Calculated properties

| compound | symmetry | case | method | remark | result |
|---|---|---|---|---|---|
| ordered Cd0.75Hg0.25Te | #156 | +1% equibiaxial strain in (0001), other strain components zero | Stillinger-Weber (force field) | - | E(ε) − E(0) 2.086 meV atom⁻¹; ⟨σ∥⟩ (tension positive) 0.967 GPa |
| ordered Mg0.25Zn0.75O | #38 | -2% uniaxial strain parallel to [010] | WC | - | E(ε) − E(0) 1.343 meV atom⁻¹; applied uniaxial stress (σ > 0 for tension) -1.895 GPa |
| KLaSn2O6 | P4/mmm | +1.5% biaxial strain in the (001) plane, other dimensions held | MACE-MPA-0 (machine-learned potential) | - | E(ε) − E(0) 6.276 meV atom⁻¹; ⟨σ∥⟩ (tension positive) 4.646 GPa |
| WSeTe | - | 2D form, uniaxially strained by +0.75% along a shortest lattice vector | CHGNet 0.3.0 (machine-learned potential) | - | E(ε) − E(0) 0.330 meV atom⁻¹; uniaxial stress (tension positive) 0.416 N/m |
| GeSi2 | #164 | (0001) biaxial strain, ε = +2.4% | GFN1-xTB (tight binding) | - | E(ε) − E(0) 12.70 meV atom⁻¹; ⟨σ∥⟩ (tension positive) 3.562 GPa |
| VMoC | #156 | (11-20) biaxial strain, ε = -0.5% | SevenNet-l3i5 (machine-learned potential) | - | E(ε) − E(0) 0.614 meV atom⁻¹; ⟨σ∥⟩ (tension positive) -1.659 GPa |
| W2SSe3 | P3m1 | +1% uniaxial strain along [1-100], other dimensions held | SevenNet-l3i5+D3(BJ) (machine-learned potential) | - | E(ε) − E(0) 0.925 meV atom⁻¹; applied uniaxial stress (σ > 0 for tension) 1.558 GPa |
| ordered Mg0.125Cd0.375Zn0.5O | #6 | +2.25% uniaxial strain parallel to [001] | GGA-PBEsol | - | E(ε) − E(0) 2.447 meV atom⁻¹; applied uniaxial stress (σ > 0 for tension) 2.792 GPa |
| BaPbZr2O6 | #123 | uniaxial [001] strain of +1.6%, laterally clamped | GGA-PBEsol | - | E(ε) − E(0) 3.423 meV atom⁻¹; applied uniaxial stress (σ > 0 for tension) 4.760 GPa |
| Ba2TiSnO6 | P4/mmm | -1% biaxial strain in the (110) plane | rigid-ion Morse (force field) | - | E(ε) − E(0) 2.152 meV atom⁻¹; ⟨σ∥⟩ (tension positive) -2.609 GPa |
| stannite Cu2CdSnS4 | I-42m | -2.4% biaxial strain in the (001) plane | r²SCAN | - | E(ε) − E(0) 6.231 meV atom⁻¹; ⟨σ∥⟩ (tension positive) -1.928 GPa |
| SrLuAl4Ge4 | #10 | (001) biaxial strain, ε = +2.4% | PET-MAD-S 1.6 (machine-learned potential) | - | E(ε) − E(0) 9.569 meV atom⁻¹; ⟨σ∥⟩ (tension positive) 2.887 GPa |
| hexagonal La2O3 | P-3m1 | +3% uniaxial strain along [11-20] | MACE-MPA-0 (machine-learned potential) | - | E(ε) − E(0) 2.413 meV atom⁻¹; applied uniaxial stress (σ > 0 for tension) 1.609 GPa |
| Hf2S3O | #4 | (001) biaxial strain, ε = -2.4% | PET-MAD-S 1.6 (machine-learned potential) | - | E(ε) − E(0) 13.05 meV atom⁻¹; ⟨σ∥⟩ (tension positive) -4.710 GPa |
| Co4GeSi3 | R3 | -3.6% biaxial strain in the (10-10) plane, other dimensions held | GGA-PBEsol | - | E(ε) − E(0) 54.27 meV atom⁻¹; ⟨σ∥⟩ (tension positive) -23.80 GPa |
| InGaO3 | #155 | (0001) biaxial strain, ε = -0.75% | PET-OMat-S (machine-learned potential) | - | E(ε) − E(0) 1.391 meV atom⁻¹; ⟨σ∥⟩ (tension positive) -2.563 GPa |
| SrPbHfTiO6 | #82 | (100) biaxial strain, ε = -2% | GGA-PBEsol | - | E(ε) − E(0) 11.79 meV atom⁻¹; ⟨σ∥⟩ (tension positive) -7.426 GPa |
| ScAlN2 | R-3m | +1% biaxial strain in the (10-10) plane, other dimensions held | GGA-PBE | doubtful: it includes the strain energy of another functional's geometry | E(ε) − E(0) -4.199 meV atom⁻¹ |
| ordered InP0.6As0.4 | #8 | -0.5% uniaxial strain parallel to [001] | r²SCAN | - | E(ε) − E(0) 0.220 meV atom⁻¹; applied uniaxial stress (σ > 0 for tension) -0.525 GPa |
| ordered BaZr0.5Ti0.5O3 | #25 | (001) biaxial strain, ε = +3% | WC | - | E(ε) − E(0) 24.68 meV atom⁻¹; ⟨σ∥⟩ (tension positive) 8.935 GPa |
| Sc2AlN3 | C2/m | -4.5% uniaxial strain along [100] | GGA-PBEsol | - | E(ε) − E(0) 29.45 meV atom⁻¹; applied uniaxial stress (σ > 0 for tension) -20.16 GPa |
| ZrTaSi2 | #11 | -0.8% uniaxial strain parallel to [001] | PET-OMAD-S (machine-learned potential) | - | E(ε) − E(0) 0.698 meV atom⁻¹; applied uniaxial stress (σ > 0 for tension) -1.762 GPa |
| Ga4Se3S | - | sheet, -0.5% biaxial strain in its plane | PET-OMat-S (machine-learned potential) | - | E(ε) − E(0) 0.436 meV atom⁻¹; mean normal membrane stress (tension positive) -0.457 N/m |
| KAuO2 | Cmcm | -1% uniaxial strain along [001] | MACE-MPA-0 (machine-learned potential) | - | E(ε) − E(0) 0.865 meV atom⁻¹; applied uniaxial stress (σ > 0 for tension) -1.310 GPa |
| HfZr2NbO8 | Pmm2 | +1.2% biaxial strain in the (001) plane | PET-OMat-S (machine-learned potential) | - | E(ε) − E(0) 5.245 meV atom⁻¹; ⟨σ∥⟩ (tension positive) 6.109 GPa |
| cubic spinel cadmium indium oxide | - | (110) biaxial strain, ε = +0.75% | PET-OMat-S (machine-learned potential) | - | E(ε) − E(0) 1.022 meV atom⁻¹; ⟨σ∥⟩ (tension positive) 1.489 GPa |
| CdZn5O6 | #8 | (100) biaxial strain, ε = +1.6% | PET-MAD-S 1.6 (machine-learned potential) | - | E(ε) − E(0) 3.285 meV atom⁻¹; ⟨σ∥⟩ (tension positive) 2.643 GPa |
| Hf4CN3 | #65 | -1.5% uniaxial strain parallel to [100] | PET-MAD-S 1.6 (machine-learned potential) | - | E(ε) − E(0) 2.921 meV atom⁻¹; applied uniaxial stress (σ > 0 for tension) -5.160 GPa |
| monoclinic Ni4B3 | - | +2% equibiaxial strain in (100), other strain components zero | CHGNet 0.3.0 (machine-learned potential) | - | E(ε) − E(0) 6.029 meV atom⁻¹; ⟨σ∥⟩ (tension positive) 5.846 GPa |
| Si5GeN8 | Cc | -2.4% uniaxial strain along [100] | GGA-PBEsol | - | E(ε) − E(0) 6.106 meV atom⁻¹; applied uniaxial stress (σ > 0 for tension) -7.359 GPa |
| Sn7Si5 | #156 | +2.4% uniaxial strain parallel to [11-20] | GGA-PBEsol | - | E(ε) − E(0) 2.739 meV atom⁻¹; applied uniaxial stress (σ > 0 for tension) 1.288 GPa |
| anatase hafnium dioxide | - | (001) biaxial strain, ε = +0.5% | MACE-MPA-0+D3(BJ) (machine-learned potential) | - | E(ε) − E(0) 0.567 meV atom⁻¹; ⟨σ∥⟩ (tension positive) 1.298 GPa |